{"compound": "a-SnO2", "system": "reaction Sn-O + NH3 → Sn-NH2 + H-O of one molecule with one Sn-O bond, for the bond with the lowest-energy transition state found", "method": "PBE0-D3(BJ) on r2SCAN+rVV10 geometries", "remark": "barely checked against measurements; a learned potential made the glass; probably about 0.2 eV too low, to judge by coupled cluster on molecules; the search is unsure in glasses with a metal; the attacked bond doesn't fully break; includes the molecule's move from another atom, where it may react more easily", "activation barrier (from the molecule's lowest state beside the bond) [eV]": 0.48}
{"compound": "monoclinic HfO2", "system": "point defect As_O, As relaxed away from the three-coordinate oxygen site, resembling a vacancy–interstitial complex, +5 charge state", "method": "PBEsol", "on-site force constant of As (softest direction) [eV/Å²]": 15.1, "on-site force constant of As (intermediate direction) [eV/Å²]": 22.0, "on-site force constant of As (stiffest direction) [eV/Å²]": 33.2}